DFT (r2SCAN) predicts that ThTcAl (space group Pnma) has a thorium 6d occupation number per atom of 2.9, a normalized first moment of the occupied Th 6d projected density of states about EF of -2.38 eV, a thorium 5f occupation number per atom of 0.6, a normalized first moment of the occupied Th 5f projected density of states about EF of -1.45 eV, a technetium 4d occupation number per atom of 6.2 and a normalized first moment of the occupied Tc 4d projected density of states about EF of -1.93 eV.
DFT (r2SCAN) gives Sr3Cu8Zn3 (space group Immm) a copper 3d occupation number per atom of 9.8, a normalized first moment of the occupied Cu 3d projected density of states about EF of -3.12 eV, a zinc 3d occupation number per atom of 10 and a normalized first moment of the occupied Zn 3d projected density of states about EF of -7.54 eV.
DFT (r2SCAN) predicts that BiBO (BiB3O6) (space group Pca2_1) has a bismuth 6s occupation number per atom of 1.9, a centre of gravity of the occupied Bi 6s states with respect to the top of the valence band of -8.23 eV, a bismuth 6p occupation number per atom of 1.2, a centre of gravity of the occupied Bi 6p states with respect to the top of the valence band of -3.78 eV, a boron 2p occupation number per atom of 1.1 and a centre of gravity of the occupied B 2p states with respect to the top of the valence band of -6.06 eV.
DFT (r2SCAN) predicts that RbBi(SO4)2 (space group R-3) has a sulfur 3p occupation number per atom of 1.2, a centre of gravity of the occupied S 3p states with respect to the top of the valence band of -6.08 eV, an oxygen 2p occupation number per atom of 4.9 and a centre of gravity of the occupied O 2p states with respect to the top of the valence band of -2.91 eV.